Relaxed structures from a DFT study of an N vacancy near the interface of Si2N2O on Si(001)

They can include metastable forms and reference structures, such as a clean host or a free molecule. Learned potentials proposed many of the starting structures, and made any amorphous part.

A periodic cell (H8N49O25Si161, charge -3), relaxed in r2SCAN:
243
Lattice="11.5491 0 0 0 11.5491 0 -0.0578 0.2343 28.0609" pbc="T T T"
O 7.349 7.464 0.109
N 11.308 0.185 0.153
N 3.482 3.302 0.326
Si 9.492 3.879 0.738
Si 6.539 11.442 0.66
Si 1.357 0.302 0.897
Si 5.082 3.658 0.909
Si 5.901 7.593 0.91
Si 1.35 7.764 0.91
Si 9.689 0.066 0.985
Si 10.475 7.788 1
Si 2.075 4.007 1.134
Si 1.886 9.795 2.049
Si 5.801 1.772 2.082
Si 9.63 5.846 2.076
Si 5.955 9.626 2.104
Si 9.529 2.034 2.25
Si 5.604 5.658 2.189
Si 9.745 9.652 2.261
Si 1.662 2.071 2.399
Si 1.925 5.972 2.353
Si 7.652 5.798 3.438
Si 3.896 9.748 3.37
Si 3.8 1.913 3.471
Si 7.614 1.972 3.57
Si 11.479 5.775 3.591
Si 7.779 9.612 3.574
Si 0.084 9.737 3.625
Si 11.359 2.026 3.736
Si 3.832 5.915 3.681
Si 3.829 0.041 4.88
Si 3.827 3.872 4.87
Si 7.671 3.923 4.888
Si 7.679 7.693 4.917
Si 11.534 7.757 4.93
Si 3.873 7.889 4.913
Si 7.693 11.578 4.912
Si 11.512 0.07 5.02
Si 11.478 3.94 5.04
Si 5.744 3.937 6.246
Si 1.931 0.076 6.298
Si 5.755 0.067 6.257
Si 9.575 0.052 6.335
Si 1.925 3.899 6.274
Si 9.542 3.933 6.331
Si 1.932 7.787 6.273
Si 5.77 7.803 6.304
Si 9.602 7.754 6.301
Si 5.762 2.013 7.608
Si 1.937 5.834 7.61
Si 5.739 5.844 7.63
Si 1.909 9.705 7.649
Si 1.923 2.002 7.654
Si 9.586 2 7.667
Si 9.586 5.842 7.68
Si 5.76 9.728 7.657
Si 9.576 9.68 7.675
Si -0.016 2.015 9.003
Si 3.853 2.038 8.996
Si 7.66 2.018 9.016
Si 0.008 5.817 8.98
Si 3.825 5.828 9.012
Si 7.651 5.839 9.022
Si -0.015 9.708 9.012
Si 3.836 9.73 9.021
Si 7.66 9.732 9.047
Si 0.009 7.743 10.319
Si 3.832 7.769 10.331
Si -0.01 0.109 10.37
Si 3.844 0.14 10.37
Si 7.666 0.128 10.409
Si 0 3.92 10.402
Si 3.823 3.919 10.423
Si 7.667 3.917 10.42
Si 7.647 7.775 10.353
Si 9.618 7.754 11.627
Si 9.618 0.13 11.73
Si 1.922 0.193 11.723
Si 5.726 7.743 11.707
Si 1.922 7.782 11.687
Si 5.738 0.151 11.773
Si 1.901 3.924 11.813
Si 5.741 3.902 11.796
Si 9.619 3.917 11.764
Si 9.631 9.675 12.943
Si 1.915 9.767 12.945
Si 5.706 9.697 12.986
Si 5.754 5.839 13.121
Si 1.933 5.897 13.11
Si 9.586 5.893 13.052
Si 9.663 2.012 13.183
Si 1.897 2.027 13.264
Si 5.727 2.034 13.259
Si 7.68 9.571 14.21
Si 3.779 9.729 14.336
Si 0.01 9.846 14.273
Si 11.506 6.026 14.385
Si 7.74 1.984 14.543
Si 3.855 5.834 14.519
Si 7.693 5.829 14.47
Si 3.796 2.018 14.721
Si -0.022 2.067 14.701
Si 7.678 11.404 15.585
Si 3.793 7.842 15.722
Si 0.009 8.025 15.671
Si 0.011 4.224 15.84
Si 7.619 7.791 15.755
Si 7.836 3.954 15.905
Si 3.8 11.472 15.91
Si 11.45 11.511 15.935
Si 3.808 4.041 16.097
Si 9.596 8.26 16.915
Si 5.86 10.745 16.877
Si 1.882 7.906 17.101
Si 5.656 8.231 17.073
Si 5.91 3.763 17.222
Si 9.383 11.16 17.163
Si 9.756 4.471 17.317
Si 1.795 4.699 17.324
Si 1.827 11.126 17.266
O 9.309 1.066 17.98
N 1.936 9.469 18.013
N 1.717 6.346 18.051
N 9.148 9.629 18.055
N 6.138 2.29 18.222
H 10.078 3.393 18.277
O 5.285 7.31 18.429
O 1.418 3.581 18.487
Si 9.813 6.625 18.477
N 1.9 0.743 18.555
Si 6.169 0.597 18.668
N 6.27 4.766 18.652
N 8.282 7.186 19.073
Si 1.687 2.269 19.387
Si 8.848 1.518 19.461
Si 6.638 3.328 19.509
Si 5.453 6.042 19.451
Si 8.289 8.89 19.463
N 4.849 11.416 19.492
Si 3.299 0.453 19.652
Si 1.184 6.591 19.725
N 11.071 7.074 19.666
Si 1.753 9.448 19.739
N 7.503 0.545 19.828
O 6.829 9.491 19.835
N 3.334 2.162 19.898
H 7.907 6.708 19.888
N 8.243 3.078 19.98
N 4.077 5.203 20.084
O 0.155 9.63 20.066
O 10.111 1.185 20.423
N 2.281 7.91 20.397
Si 5.361 10.053 20.597
N 2.502 10.751 20.564
Si 4.092 3.468 20.667
Si 10.853 8.421 20.74
O 5.686 3.152 20.831
N 1.319 5.321 20.816
O 6.225 6.586 20.825
N 0.788 2.494 20.928
N 9.214 8.766 20.952
Si 2.956 5.489 21.354
Si 7.461 0.334 21.536
Si 10.841 2.043 21.591
Si 8.433 3.26 21.703
O 10.046 3.47 21.832
Si 1.314 3.894 21.796
N 3.031 3.862 21.911
Si 3.423 8.03 21.881
N 5.977 11.2 21.895
H 7.696 4.423 22.181
Si 5.697 7.374 22.19
O -0.001 8.218 22.197
Si 2.522 10.765 22.241
N 8.639 10.933 22.317
N 8.05 1.747 22.466
Si 8.579 9.245 22.469
O 3.599 0.3 22.674
N 2.907 6.527 22.683
N 6.973 8.508 22.714
O 1.121 11.252 22.883
N 2.905 9.274 22.962
Si 5.138 0.362 23.155
N 10.763 1.313 23.174
Si 9.112 0.659 23.374
N 5.172 2.065 23.402
H 6.034 2.581 23.505
N 0.763 4.205 23.458
N 5.345 6.18 23.514
H 6.549 9.041 23.476
Si 11.115 8.089 23.745
Si 0.808 0.954 23.87
O 7.94 6.097 23.88
N 9.677 9.078 23.902
N 2.158 2.039 23.965
N 10.55 6.508 23.96
Si 3.729 5.868 24.063
Si 3.838 2.543 24.314
Si 11.319 5.1 24.448
N 3.43 4.222 24.501
Si 6.527 5.89 24.635
Si 2.351 9.33 24.595
Si 1.833 3.575 24.669
Si 9.209 5.954 24.831
N 0.961 8.238 24.788
N 5.392 11.341 24.752
H 2.007 10.683 24.93
N 8.501 11.536 24.886
N 9.862 4.359 25.031
H 5.215 10.384 25.031
O 6.638 4.39 25.228
Si 9.151 9.992 25.266
O 0.541 0.576 25.429
N 3.214 6.699 25.491
O 3.576 9.205 25.725
O 6.402 7.023 25.811
N 0.649 5.551 25.904
Si 1.516 6.993 25.878
N 4.092 1.996 25.975
Si 5.4 0.911 26.053
N 6.842 1.899 26.149
O 8.002 9.161 26.082
N 9.79 1.71 26.294
N 1.565 3.182 26.34
O 8.907 6.684 26.253
O 10.348 10.436 26.288
Si 8.251 0.946 26.354
Si 9.754 3.409 26.449
Si 10.95 0.418 26.531
Si 6.879 3.559 26.617
Si 7.662 7.673 26.606
Si 3.569 7.886 26.687
Si 2.905 2.39 27.139
Si 0.782 4.408 27.261
N 8.363 3.825 27.386
N 1.974 7.71 27.389
O 5.458 11.574 27.429
O 5.757 4.187 27.554
N 10.775 3.961 27.698
H 9.997 8.189 27.657
O 2.379 0.969 27.785
O 4.703 7.962 27.796
N 8.143 0.252 27.987

A periodic cell (H8N49O25Si161, charge -1), relaxed in r2SCAN:
243
Lattice="11.5491 0 0 0 11.5491 0 -0.0578 0.2343 28.0609" pbc="T T T"
O 7.312 7.518 0.108
N 11.288 0.159 0.154
N 3.459 3.271 0.349
Si 6.521 11.426 0.658
Si 9.479 3.866 0.772
Si 1.329 0.278 0.903
Si 5.061 3.66 0.89
Si 5.866 7.604 0.898
Si 1.309 7.746 0.949
Si 9.674 0.051 0.982
Si 10.432 7.781 1.025
Si 2.048 3.99 1.134
Si 5.797 1.777 2.076
Si 9.602 5.839 2.109
Si 5.941 9.619 2.122
Si 1.863 9.78 2.072
Si 5.578 5.666 2.186
Si 9.523 2.013 2.271
Si 9.73 9.651 2.28
Si 1.641 2.054 2.406
Si 1.907 5.947 2.375
Si 3.878 9.747 3.391
Si 3.792 1.898 3.467
Si 7.626 5.789 3.462
Si 7.602 1.965 3.581
Si 11.463 5.756 3.615
Si 7.763 9.605 3.591
Si 0.067 9.733 3.643
Si 3.82 5.909 3.688
Si 11.35 2.018 3.762
Si 3.823 0.042 4.887
Si 3.828 3.863 4.862
Si 7.663 3.912 4.897
Si 7.671 7.687 4.923
Si 11.527 7.749 4.932
Si 3.862 7.881 4.916
Si 7.685 11.573 4.919
Si 11.507 0.062 5.034
Si 11.469 3.93 5.06
Si 5.739 3.929 6.248
Si 1.928 0.072 6.303
Si 5.751 0.061 6.263
Si 1.93 3.889 6.27
Si 9.533 3.928 6.34
Si 9.596 7.743 6.305
Si 1.925 7.783 6.277
Si 5.763 7.799 6.307
Si 9.568 11.597 6.342
Si 5.768 2.011 7.615
Si 1.949 5.825 7.609
Si 5.741 5.837 7.637
Si 1.931 2 7.656
Si 9.582 1.996 7.672
Si 9.588 5.835 7.691
Si 1.909 9.702 7.659
Si 5.766 9.726 7.668
Si 9.577 9.677 7.687
Si -0.014 2.015 8.992
Si 3.859 2.035 8.996
Si 7.665 2.016 9.023
Si 0.02 5.809 8.972
Si 3.833 5.827 9.013
Si 7.657 5.84 9.033
Si -0.012 9.708 9.016
Si 3.84 9.728 9.025
Si 7.665 9.732 9.06
Si 0.024 7.736 10.304
Si 3.845 7.767 10.329
Si -0.007 0.116 10.359
Si 3.856 0.144 10.37
Si 7.678 0.132 10.417
Si 0.012 3.915 10.391
Si 3.84 3.919 10.416
Si 7.682 3.914 10.421
Si 7.661 7.776 10.361
Si 9.644 7.751 11.624
Si 9.636 0.134 11.737
Si 1.926 0.201 11.711
Si 5.739 7.748 11.71
Si 1.934 7.784 11.679
Si 5.748 0.154 11.781
Si 1.915 3.922 11.802
Si 5.756 3.905 11.797
Si 9.641 3.919 11.766
Si 9.668 9.674 12.94
Si 1.923 9.778 12.925
Si 5.721 9.701 12.988
Si 5.78 5.843 13.117
Si 1.949 5.897 13.093
Si 9.616 5.893 13.053
Si 9.689 2.016 13.191
Si 1.919 2.034 13.256
Si 5.747 2.042 13.265
Si 7.711 9.575 14.187
Si 0.043 9.848 14.28
Si 3.778 9.754 14.312
Si -0.01 6.017 14.382
Si 7.764 2.004 14.537
Si 3.871 5.841 14.488
Si 7.722 5.838 14.462
Si 3.811 2.028 14.714
Si 0.014 2.074 14.699
Si 7.731 11.415 15.55
Si 7.662 7.804 15.741
Si 3.79 7.856 15.666
Si 0.064 8.014 15.664
Si 7.859 3.974 15.91
Si 0.041 4.228 15.856
Si -0.03 11.523 15.941
Si 3.824 11.48 15.907
Si 3.827 4.062 16.077
Si 5.907 10.78 16.837
Si 9.655 8.255 16.89
Si 5.661 8.247 16.991
Si 1.923 7.87 17.116
Si 9.447 11.203 17.125
Si 5.919 3.822 17.214
Si 9.782 4.485 17.333
Si 1.883 11.092 17.314
Si 1.83 4.664 17.351
O 9.319 1.106 17.94
N 2.009 9.424 18.034
N 9.27 9.659 17.991
N 1.744 6.314 18.067
N 6.127 2.354 18.208
H 10.133 3.398 18.273
O 5.179 7.301 18.281
O 1.505 3.501 18.482
Si 9.841 6.646 18.494
N 1.955 0.661 18.645
Si 6.212 0.664 18.615
N 6.26 4.829 18.64
N 8.323 7.26 19.068
Si 8.877 1.608 19.416
Si 1.748 2.219 19.442
Si 5.365 6.093 19.388
Si 8.44 8.967 19.411
N 4.924 11.368 19.436
Si 6.65 3.392 19.501
Si 3.374 0.394 19.706
Si 1.188 6.548 19.749
N 11.1 7.097 19.673
O 7.01 9.666 19.703
N 7.511 0.672 19.807
Si 1.841 9.396 19.765
N 8.274 3.172 19.939
H 7.883 6.816 19.871
N 3.396 2.098 19.968
N 4.076 5.173 20.095
O 0.266 9.658 20.106
O 10.123 1.24 20.38
N 2.264 7.847 20.443
Si 5.648 10.202 20.549
O 6.038 6.89 20.648
N 2.72 10.607 20.624
Si 4.127 3.446 20.714
O 5.733 3.174 20.838
N 1.335 5.273 20.823
Si 10.922 8.46 20.754
N 0.828 2.462 20.947
N 9.313 8.915 20.905
Si 2.978 5.453 21.391
Si 7.503 0.496 21.521
Si 10.852 2.067 21.573
Si 8.48 3.372 21.67
Si 5.565 8.131 21.654
O 10.1 3.522 21.777
Si 1.326 3.867 21.832
N 3.049 3.832 21.947
N 6.019 11.333 21.858
Si 3.207 7.931 22.039
H 7.775 4.567 22.125
O -0.001 8.197 22.227
Si 2.523 10.725 22.299
N 8.655 11.056 22.279
Si 8.594 9.372 22.41
N 8.072 1.875 22.464
N 7.024 8.575 22.588
O 3.626 0.204 22.786
N 2.826 6.445 22.758
O 1.103 11.298 22.799
N 2.754 9.227 23.048
H 7.241 7.75 23.149
Si 5.174 0.379 23.188
N 10.752 1.359 23.162
Si 9.107 0.744 23.382
N 5.128 2.079 23.418
H 5.963 2.645 23.493
N 0.717 4.178 23.476
N 5.243 6.013 23.571
Si 0.778 0.952 23.847
Si 11.053 8.08 23.763
O 7.866 6.193 23.913
N 9.636 9.116 23.861
N 2.119 2.018 23.974
N 10.486 6.499 23.973
Si 3.718 5.812 24.15
Si 3.787 2.532 24.339
Si 11.258 5.085 24.45
N 3.342 4.18 24.59
Si 6.428 5.869 24.641
Si 1.765 3.538 24.708
Si 2.233 9.332 24.684
N 5.482 11.345 24.758
Si 9.136 5.959 24.852
N 0.855 8.229 24.86
H 1.876 10.696 24.94
N 8.487 11.582 24.874
H 5.583 10.362 24.965
N 9.796 4.36 25.055
Si 9.096 10.011 25.239
O 6.772 4.392 25.265
O 0.473 0.566 25.4
N 3.138 6.702 25.534
O 3.441 9.239 25.819
N 0.608 5.506 25.908
Si 1.447 6.969 25.913
O 6.342 7.003 25.852
N 4.052 1.936 25.986
O 7.953 9.169 26.05
Si 5.388 0.889 26.072
N 6.81 1.9 26.213
N 9.762 1.72 26.336
O 8.872 6.701 26.28
O 10.282 10.439 26.292
Si 8.226 0.955 26.368
N 1.506 3.117 26.383
Si 10.91 0.41 26.526
Si 9.713 3.42 26.483
Si 6.873 3.567 26.647
Si 7.605 7.683 26.59
Si 3.491 7.883 26.722
Si 2.876 2.349 27.152
Si 0.752 4.381 27.268
N 1.896 7.676 27.437
O 5.437 11.537 27.444
N 8.336 3.81 27.465
O 5.715 4.21 27.537
N 10.746 3.969 27.732
H 9.983 8.174 27.674
O 2.374 0.928 27.819
O 4.622 7.968 27.843
N 8.123 0.235 28.007

A periodic cell (H8N49O25Si161, charge +1), relaxed in r2SCAN:
243
Lattice="11.5491 0 0 0 11.5491 0 -0.0578 0.2343 28.0609" pbc="T T T"
O 7.357 7.426 0.116
N 11.3 0.129 0.167
N 3.49 3.271 0.331
Si 6.537 11.391 0.668
Si 9.506 3.836 0.767
Si 1.338 0.272 0.922
Si 5.093 3.641 0.895
Si 5.894 7.596 0.882
Si 1.374 7.782 0.888
Si 9.689 0.03 1.004
Si 10.478 7.777 0.98
Si 2.086 3.976 1.156
Si 5.809 1.755 2.074
Si 9.626 5.837 2.07
Si 5.963 9.599 2.127
Si 1.891 9.783 2.073
Si 5.577 5.663 2.166
Si 9.527 2 2.274
Si 1.936 5.97 2.328
Si 9.754 9.624 2.274
Si 1.654 2.047 2.42
Si 7.642 5.798 3.431
Si 3.898 9.742 3.391
Si 3.805 1.896 3.471
Si 7.607 1.961 3.581
Si 11.485 5.772 3.579
Si 7.787 9.592 3.591
Si 0.086 9.731 3.638
Si 3.826 5.917 3.673
Si 11.355 2.029 3.763
Si 3.827 3.872 4.85
Si 7.663 3.924 4.878
Si 7.678 7.679 4.918
Si 11.536 7.75 4.922
Si 3.868 7.881 4.91
Si 3.831 11.589 4.885
Si 7.692 11.569 4.915
Si 11.511 0.066 5.025
Si 11.477 3.953 5.041
Si 5.737 3.946 6.233
Si 1.929 0.078 6.295
Si 5.754 0.067 6.257
Si 9.573 0.055 6.337
Si 1.929 3.902 6.261
Si 9.536 3.948 6.321
Si 9.603 7.748 6.295
Si 1.928 7.787 6.268
Si 5.765 7.805 6.298
Si 1.923 2.011 7.643
Si 5.758 2.026 7.598
Si 1.943 5.836 7.605
Si 5.729 5.85 7.628
Si 1.904 9.706 7.648
Si 9.579 2.014 7.657
Si 9.582 5.848 7.685
Si 5.76 9.732 7.659
Si 9.574 9.684 7.678
Si -0.019 2.029 8.983
Si 7.652 2.042 9.001
Si 3.847 2.052 8.984
Si 0.012 5.824 8.969
Si 3.822 5.843 9.01
Si 7.643 5.864 9.016
Si -0.016 9.714 9.005
Si 3.83 9.739 9.015
Si 7.656 9.747 9.047
Si -0.012 0.123 10.344
Si 0.008 7.751 10.307
Si 3.826 7.785 10.327
Si 3.839 0.158 10.354
Si 7.659 0.156 10.39
Si -0.003 3.932 10.384
Si 3.815 3.936 10.409
Si 7.653 3.943 10.398
Si 7.639 7.796 10.351
Si 9.616 7.774 11.616
Si 1.916 0.212 11.708
Si 9.618 0.152 11.699
Si 9.607 3.947 11.734
Si 1.917 7.803 11.685
Si 5.718 7.776 11.706
Si 5.73 0.178 11.759
Si 1.892 3.948 11.805
Si 5.73 3.936 11.783
Si 9.627 9.707 12.921
Si 1.908 9.794 12.939
Si 9.578 5.91 13.036
Si 5.7 9.735 12.981
Si 9.661 2.04 13.135
Si 1.919 5.924 13.11
Si 5.734 5.871 13.113
Si 1.893 2.051 13.246
Si 5.725 2.068 13.237
Si 7.679 9.598 14.192
Si 3.773 9.782 14.328
Si -0.004 9.909 14.253
Si 7.68 5.83 14.438
Si 11.487 6.061 14.377
Si 7.75 1.986 14.49
Si 3.839 5.878 14.519
Si 3.797 2.075 14.689
Si 11.506 2.131 14.653
Si 11.509 8.083 15.635
Si 7.668 11.428 15.581
Si 7.602 7.796 15.709
Si 3.765 7.9 15.72
Si 7.861 3.937 15.847
Si 0.024 4.269 15.845
Si 3.798 11.545 15.887
Si 11.397 11.604 15.889
Si 3.821 4.081 16.099
Si 9.547 8.283 16.895
Si 5.843 10.745 16.857
Si 5.659 8.227 17.038
Si 1.824 8.033 17.052
Si 5.953 3.708 17.166
Si 9.354 11.171 17.177
Si 1.782 11.325 17.187
Si 9.752 4.476 17.3
Si 1.812 4.795 17.331
N 1.777 9.668 17.899
N 1.699 6.458 18.017
O 9.345 1.036 18.053
N 9.055 9.633 18.054
N 6.14 2.247 18.215
H 10.054 3.405 18.274
Si 9.792 6.639 18.437
O 5.365 7.3 18.424
N 1.896 0.916 18.536
N 6.438 4.719 18.547
O 1.465 3.769 18.59
Si 6.178 0.566 18.664
N 8.251 7.17 19.048
Si 5.589 5.957 19.325
Si 8.198 8.865 19.442
Si 8.896 1.483 19.534
Si 1.684 2.426 19.452
Si 6.695 3.3 19.465
N 4.798 11.414 19.501
Si 3.26 0.542 19.639
N 11.039 7.12 19.648
Si 1.497 9.687 19.587
Si 1.182 6.768 19.674
N 4.155 5.12 19.802
N 7.517 0.484 19.854
H 7.948 6.681 19.886
O 6.677 9.39 19.853
N 3.304 2.212 20.038
N 8.263 3.03 20.011
O 11.479 9.773 20.019
N 2.135 8.195 20.16
O 10.201 1.291 20.493
N 2.388 10.853 20.516
Si 4.16 3.531 20.647
Si 5.327 10.1 20.567
Si 10.753 8.472 20.704
O 5.736 3.165 20.795
O 6.353 6.327 20.804
N 9.098 8.741 20.945
N 0.812 2.793 21.015
N 1.555 5.704 20.958
Si 3.279 5.734 21.124
Si 3.422 8.6 21.279
Si 7.43 0.282 21.556
Si 10.866 2.224 21.664
Si 8.363 3.232 21.74
Si 1.489 4.187 21.843
N 4.076 7.11 21.771
O 9.952 3.557 21.943
N 3.23 4.183 21.935
N 5.929 11.097 21.893
O 11.487 8.269 22.144
H 7.558 4.345 22.212
Si 5.776 6.999 22.183
Si 2.388 10.857 22.204
N 8.575 10.874 22.366
N 8 1.694 22.478
Si 8.494 9.175 22.483
O 3.552 0.282 22.68
N 6.843 8.332 22.679
N 2.814 9.305 22.75
O 1.001 11.302 22.855
Si 5.1 0.282 23.159
N 10.718 1.399 23.221
Si 9.086 0.641 23.388
N 5.14 1.986 23.382
N 0.924 4.373 23.518
H 6.437 8.724 23.531
H 6.002 2.48 23.575
N 5.384 5.969 23.594
Si 11.095 8.064 23.697
Si 0.727 0.968 23.896
N 2.113 2.028 23.942
O 7.986 6.032 23.868
N 9.616 9.002 23.898
N 10.575 6.481 23.959
Si 3.806 2.358 24.338
Si 3.963 5.601 24.436
Si 2.376 9.271 24.409
Si 11.376 5.125 24.52
N 3.497 4.051 24.617
Si 1.846 3.527 24.71
Si 6.636 5.778 24.691
N 1.016 8.162 24.673
N 5.397 11.275 24.744
Si 9.255 5.912 24.837
H 2.018 10.609 24.81
N 8.498 11.502 24.903
H 5.293 10.304 25.01
N 9.933 4.332 25.067
O 6.732 4.281 25.246
Si 9.133 9.949 25.265
O 0.553 0.533 25.447
N 3.224 6.616 25.519
O 3.639 9.096 25.488
O 6.43 6.936 25.817
Si 1.504 7.01 25.889
N 4.054 1.858 25.992
N 0.63 5.592 26.007
Si 5.398 0.814 26.079
O 7.976 9.118 26.076
N 6.823 1.823 26.194
N 9.794 1.662 26.312
O 8.92 6.642 26.251
O 10.355 10.378 26.267
Si 8.256 0.895 26.382
N 1.559 3.173 26.363
Si 10.949 0.36 26.545
Si 9.78 3.361 26.478
Si 7.679 7.631 26.62
Si 3.594 7.939 26.632
Si 6.903 3.475 26.664
Si 2.897 2.343 27.168
Si 0.782 4.396 27.311
N 2.009 7.808 27.335
N 8.381 3.766 27.418
O 5.461 11.459 27.437
O 5.75 4.16 27.523
H 10 8.184 27.637
N 10.789 3.907 27.738
O 4.747 8.034 27.711
O 2.357 0.937 27.811
N 8.144 11.751 28.012

A periodic cell (H8N49O25Si161, charge +1), relaxed in r2SCAN:
243
Lattice="11.5491 0 0 0 11.5491 0 -0.0578 0.2343 28.0609" pbc="T T T"
O 7.288 7.571 0.022
N 11.285 0.184 0.151
N 3.444 3.28 0.349
Si 6.524 11.464 0.701
Si 9.464 3.891 0.799
Si 1.323 0.282 0.916
Si 5.052 3.685 0.878
Si 5.88 7.645 0.884
Si 9.668 0.07 0.982
Si 1.291 7.766 0.978
Si 10.418 7.79 1.018
Si 2.042 3.998 1.154
Si 5.809 1.817 2.086
Si 9.6 5.858 2.124
Si 5.955 9.639 2.135
Si 1.864 9.792 2.085
Si 5.585 5.694 2.163
Si 9.523 2.026 2.276
Si 9.729 9.664 2.271
Si 1.643 2.057 2.417
Si 1.906 5.96 2.381
Si 3.887 9.755 3.392
Si 3.801 1.913 3.467
Si 7.623 5.805 3.461
Si 7.61 1.986 3.592
Si 11.465 5.765 3.621
Si 7.775 9.616 3.598
Si 0.064 9.739 3.644
Si 3.832 5.925 3.677
Si 11.351 2.024 3.766
Si 3.836 0.051 4.881
Si 3.842 3.877 4.853
Si 7.674 3.93 4.899
Si 7.68 7.696 4.923
Si 11.534 7.755 4.933
Si 3.873 7.888 4.913
Si 7.695 11.585 4.917
Si 11.512 0.066 5.033
Si 11.478 3.936 5.06
Si 5.749 3.935 6.243
Si 1.94 0.074 6.292
Si 5.762 0.065 6.257
Si 1.944 3.894 6.26
Si 9.544 3.937 6.339
Si 9.606 7.744 6.303
Si 1.936 7.785 6.27
Si 5.773 7.802 6.303
Si 9.577 11.601 6.339
Si 1.948 2.001 7.642
Si 5.785 2.014 7.604
Si 1.965 5.825 7.601
Si 5.757 5.84 7.632
Si 1.927 9.703 7.648
Si 9.596 2.001 7.662
Si 9.603 5.84 7.691
Si 5.782 9.728 7.658
Si 9.59 9.678 7.678
Si 0.004 2.013 8.973
Si 3.877 2.03 8.98
Si 7.682 2.015 9.011
Si 0.039 5.805 8.964
Si 3.85 5.822 9.004
Si 7.672 5.839 9.028
Si 0.005 9.704 8.999
Si 3.858 9.723 9.012
Si 7.68 9.729 9.048
Si 0.015 0.111 10.336
Si 0.045 7.734 10.289
Si 3.866 7.763 10.314
Si 3.882 0.138 10.351
Si 7.701 0.127 10.399
Si 0.035 3.906 10.375
Si 3.864 3.909 10.4
Si 7.705 3.908 10.41
Si 7.677 7.776 10.351
Si 9.665 7.744 11.604
Si 9.661 0.123 11.715
Si 1.95 0.19 11.681
Si 5.755 7.742 11.7
Si 1.955 7.778 11.661
Si 5.775 0.144 11.76
Si 1.94 3.906 11.78
Si 5.781 3.889 11.78
Si 9.668 3.906 11.752
Si 9.694 9.665 12.919
Si 1.946 9.773 12.901
Si 9.643 5.885 13.028
Si 5.741 9.698 12.975
Si 5.806 5.827 13.094
Si 1.977 5.882 13.061
Si 1.952 2.012 13.225
Si 5.785 2.023 13.247
Si 9.718 1.997 13.171
Si 7.737 9.555 14.162
Si 0.023 6.003 14.349
Si 0.072 9.837 14.259
Si 3.793 9.762 14.296
Si 7.752 5.805 14.433
Si 7.802 1.973 14.527
Si 3.893 5.821 14.456
Si 0.053 2.045 14.665
Si 3.845 2.007 14.678
Si 7.766 11.378 15.544
Si 3.841 7.847 15.615
Si 0.118 8 15.635
Si 7.697 7.77 15.7
Si 0.087 4.198 15.797
Si 7.905 3.947 15.89
Si -0.007 11.503 15.931
Si 3.854 11.484 15.908
Si 3.871 4.028 16.032
Si 9.7 8.184 16.837
Si 5.934 10.726 16.808
Si 5.706 8.226 16.94
Si 1.997 7.865 17.067
Si 9.481 11.144 17.12
Si 5.953 3.783 17.168
Si 9.857 4.398 17.301
Si 1.88 4.63 17.273
Si 1.901 11.109 17.312
O 9.308 1.013 17.976
N 1.853 6.29 18.006
N 9.355 9.576 17.984
N 2.103 9.426 18.053
N 6.133 2.298 18.167
O 5.215 7.292 18.244
H 10.167 3.315 18.259
O 1.458 3.526 18.444
Si 9.958 6.557 18.419
Si 6.234 0.605 18.573
N 6.249 4.787 18.622
N 1.872 0.649 18.722
N 8.502 7.118 19.138
Si 5.398 6.09 19.346
Si 8.845 1.514 19.442
Si 1.66 2.285 19.45
Si 8.643 8.829 19.396
N 4.868 11.457 19.381
Si 6.623 3.337 19.461
Si 3.353 0.557 19.619
Si 1.271 6.501 19.636
N 11.237 7.154 19.559
N 7.479 0.538 19.809
O 7.132 9.292 19.792
Si 2.008 9.407 19.754
N 3.331 2.21 19.932
N 8.228 3.081 19.914
H 8.143 6.644 19.961
N 4.123 5.226 20.127
O 0.498 9.754 20.271
O 10.119 1.234 20.398
N 2.228 7.834 20.458
O 6.022 6.947 20.609
Si 4.123 3.507 20.713
Si 11.12 8.463 20.669
N 3.027 10.611 20.72
O 5.701 3.123 20.802
N 1.39 5.332 20.823
Si 4.93 10.422 20.763
N 9.555 8.944 20.889
N 0.781 2.55 20.952
Si 6.275 8.501 20.98
Si 3.05 5.527 21.43
Si 7.375 0.433 21.519
Si 10.801 2.128 21.571
Si 8.379 3.335 21.641
O 9.992 3.543 21.777
Si 1.348 3.924 21.851
N 5.819 11.375 21.908
N 3.072 3.89 21.967
H 7.649 4.534 22.049
Si 2.044 7.843 22.207
O 0.257 8.049 22.239
N 8.591 11.064 22.261
N 7.957 1.845 22.44
N 7.257 8.588 22.373
Si 8.776 9.41 22.359
Si 2.489 10.75 22.396
O 1.069 11.409 22.692
N 2.734 6.472 22.817
H 7.234 7.744 22.94
N 2.593 9.198 23.036
N 10.691 1.4 23.143
O 3.578 11.613 23.13
Si 5.14 0.411 23.347
Si 9.048 0.775 23.356
N 5.047 2.104 23.441
H 5.866 2.697 23.426
N 0.682 4.223 23.463
N 5.164 5.907 23.531
Si 0.719 1.018 23.822
O 7.818 6.209 23.82
Si 11.056 8.053 23.84
N 9.78 9.204 23.807
N 10.436 6.508 23.944
N 2.062 2.07 23.954
Si 3.679 5.829 24.205
Si 3.727 2.575 24.38
Si 11.218 5.099 24.459
N 3.268 4.211 24.635
Si 6.379 5.887 24.574
Si 1.699 3.572 24.74
Si 2.189 9.349 24.735
Si 9.056 5.938 24.801
N 0.867 8.181 24.872
H 1.739 10.69 24.943
N 5.583 11.387 24.862
N 8.501 11.618 24.858
N 9.764 4.372 25.045
H 5.609 10.402 25.084
Si 9.134 10.063 25.215
O 6.822 4.465 25.274
O 0.434 0.584 25.358
N 3.143 6.73 25.579
O 6.293 7.08 25.736
O 3.423 9.282 25.808
N 0.605 5.492 25.9
O 7.98 9.166 25.922
N 4.016 1.948 25.994
Si 1.46 6.939 25.972
Si 5.387 0.953 26.145
N 6.806 1.955 26.22
O 8.81 6.698 26.216
N 9.749 1.753 26.339
O 10.293 10.466 26.289
Si 8.213 0.989 26.374
N 1.458 3.1 26.401
Si 10.905 0.452 26.531
Si 9.685 3.452 26.501
Si 7.565 7.71 26.509
Si 6.868 3.625 26.654
Si 3.48 7.933 26.749
Si 2.846 2.353 27.176
Si 0.732 4.372 27.298
N 8.318 3.85 27.487
O 5.671 4.245 27.502
N 1.883 7.716 27.451
O 5.402 11.612 27.512
N 10.719 4.008 27.737
H 9.979 8.147 27.657
O 2.36 0.921 27.817
O 4.619 8.043 27.843
N 8.114 0.255 27.997
